According to transition-state theory on r²SCAN+rVV10, the reaction O-Ni(EtCp)* + H2O → O-Ni(OH)* + EtCpH (co-reactant's ligand exchange; following O-H* + Ni(EtCp)2 → O-Ni(EtCp)* + EtCpH; the grafted Ni is bonded to one O and one OH of the surface) on α-cristobalite SiO2(101) surface with a single-silanol density of 4.9 nm⁻² (1.63 nm² supercell) (remark: this method missed its lab check on barriers; a lower path may exist; the products lie above the transition state) has a log10 of the surface reaction rate constant in s⁻¹, starting from the adsorbed state, at 300 °C of 3.7 and a log10 of the surface reaction rate constant in s⁻¹, starting from the adsorbed state, at 400 °C of 5.1.